According to r²SCAN+rVV10, Bi3In3S8 (bismuth indium sulfide) (space group R-3m, #166) has an average volume per atom of 26 Å³/atom.